DFT results

HSEsol run on ThIrSi3 (I4mm) finished: N(E) within ~0.2 eV of E_F = 0.293 states/eV per atom
HISS run on Co7Al (Fm-3m), Ga-on-Co substitution (Ga_{Co}) (next to 12 Co), 1 in 28 (remark: doubtful) finished: net μ_spin per cell = 44.01 Bohr magnetons
HSEsol+SOC run on ScZrIn (P63/mmc), (10-10) surface, 4.3 Å film finished: workfunction = 3.57 eV
SevenNet-l3i5 (machine-learned potential) run on (001)-oriented GdBiO4 surface (P21/c), 3.9 Å film finished: γ_surf = 0.87 J m-2
optB88-vdW run on YScIrZn, slab cut parallel to the (110) plane, about 10 Å thick finished: N(E) within ~0.2 eV of E_F = 0.778 states/eV per atom
rVV10 run on germanium monosulfide (P63mc) finished: enthalpy of formation = -0.38 eV per atom; vs experiment: GeS (Pnma): formation enthalpy = -69 kJ/mol (298 K)
HSE06 run on Ba3In2P4 (C2/c), Cd substituting for In, 1 in 8 finished: theoretical max. energy gap near E_F = 1.742 eV, theoretical energy gap between occupied and unoccupied states = 0.000 eV
TPSS run on BiSbSe3 (Pmn21) finished: theoretical max. energy gap near E_F = 0.842 eV, theoretical energy gap between occupied and unoccupied states = 0.842 eV
r2SCAN+rVV10 run on MgNi2In (P63/mmc) finished: enthalpy of formation = -0.14 eV per atom
r2SCAN+D3(BJ) run on Ti2Te2P (R-3m), sheet, 3 layers finished: workfunction = 5.03 eV
HSE06 run on CaIr4Si2 (P42/mnm) finished: N(E) within ~0.4 eV of E_F = 0.381 states/eV per atom
GGA-PBEsol run on (11-20)-oriented ordered W0.5Mo0.5SiC2 surface (P3m1), 4.6 Å film finished: ionization energy = 4.89 eV
r2SCAN+SOC run on (11-20)-oriented Ta4CN3 surface (P-6m2), 7.4 Å film finished: γ_surf = 3.21 J m-2
PBEsol+D3 run on K2CO3 (P21/c), neutral C vacancy, 24-atom cell, from the pure elements (remark: doubtful: it includes the strain energy of another functional's geometry) finished: E_form = 6.50 eV
r²SCAN run on ordered Sr0.25Ca0.75O3 (C2) finished: enthalpy of formation = -1.57 eV per atom
r2SCAN+SOC run on (101)-oriented ordered TiIn0.8Al0.2 surface (P4/mmm), 5.8 Å film finished: workfunction = 3.60 eV
r2SCAN+D3(BJ) run on NbS2F2 (P-1) finished: volume = 16.6 A^3/atom
HSEsol run on (100)-oriented Ba2CdBi2 surface (Cmc21), 5.0 Å film (remark: doubtful: it includes the strain energy of another functional's geometry) finished: γ_surf = 0.54 J m-2
HISS+SOC run on (11-20)-oriented SrSnTeO6 surface (P312), 5.3 Å film finished: electron affinity χ = 3.35 eV
HSEsol+SOC run on (010)-oriented TiIn2 surface (Cmmm), 13.1 Å film (remark: doubtful: it includes the strain energy of another functional's geometry) finished: γ_surf = 1.22 J m-2
r²SCAN run on Sc4CoSb (C2/c), neutral Sc vacancy (V_{Sc}) (12-fold site), 24-atom cell finished: theoretical energy gap between occupied and unoccupied states = 0.000 eV
r2SCAN+D3(BJ) run on Ca2MgZn4Ge3 (P-4m2), neutral antisite Mg on the Ca sublattice (Mg_{Ca}), 30-atom cell, from the pure elements (remark: doubtful: it includes the strain energy of another functional's geometry) finished: E_form = 2.08 eV
GGA-PBEsol run on NaAgC2 (P4/mmm) finished: polycrystalline shear modulus in the Voigt-Reuss-Hill approximation = 20.79 GPa, Young's modulus E in the Hill approximation = 53.57 GPa, elastic stiffness constant C11 = 40.29 GPa, elastic stiffness constant C12 = 13.62 GPa, elastic stiffness constant C13 = 3.93 GPa, elastic stiffness constant C33 = 403.4 GPa
GGA-PBEsol run on ordered PdPtNi2Si0.5Ge1.5 (Pm) finished: N(E) within ~0.4 eV of E_F = 0.233 states/eV per atom, ΔE_mix vs. P21/m PdPtNi2Ge2 and P21/m PdPtNi2Si2 = -2.626 meV per atom